Simulation summary

Calculations on MgCoCrS4 in Imma with r2SCAN yield a unit-cell parameter a of 7.029 Å, a b-axis length of 7.069 Å and a cell length c of 9.991 Å. Calculations on a MgZrSe2(10-10) slab in P63/mmc (film thickness 9.6 Å) with PBEsol yield a work function Φ of 3.9 eV.